polar o-phase (Pca21) ZrO2 (010) film with 6 layers of metal ions and vacuum on both sides, bare 2×1 slab, polar axis along c by PBEsol on r²SCAN+rVV10 geometries (remark: not checked against measurements) -> specific surface energy (mean of both faces) 1.6 J m-2, excess energy over the monoclinic bulk crystal (space group P21/c) 492.0 meV per cation, energy of the uncleaved crystal above the bulk monoclinic phase (space group P21/c) 52.3 meV per cation, magnitude of the vacuum-level offset between the two faces 0.00 eV
polar o-phase (Pca21) HfO2 (100) film with 2 layers of metal ions and vacuum on both sides, top and bottom surfaces each losing 2 O per 25 Å² cell and gaining 2 F per O lost, polar direction c by LDA on r²SCAN+rVV10 geometries (remark: not checked against measurements) -> specific surface energy (mean of both faces, relative to the crystal and free HF and H2O at 0 K) -1.1 J m-2, energy with respect to the bulk monoclinic (P21/c) phase and isolated HF and H2O molecules at 0 K -855.6 meV per cation, energy of the uncleaved crystal above the bulk monoclinic phase (space group P21/c) 48.6 meV per cation, magnitude of the vacuum-level offset between the two faces 0.01 eV